Calculated properties

## a shorted capacitor of polar (Pca21) Hf0.5Zr0.5O2 (001) between Ta-ended TaN(111) electrodes, 8 cation planes thick, ordered alloy, rock-salt TaN strained to fit the film, abrupt single-domain model, polarization counted from cubic fluorite, with 1/2 F added for each outermost cation at its top interface, polarized toward the top interface
HSE06 band edges on the r²SCAN+rVV10 line-up results
remark: this method missed its lab check; an electrode reconstructed
electron barrier height for polarization directed away from the interface: 1.44 eV
electron injection barrier at the electrode to which the polarization points: 1.21 eV
Schottky barrier for holes ΦBp (P away from the contact): 4.34 eV
p-type Schottky barrier with polarisation pointing towards the interface: 4.56 eV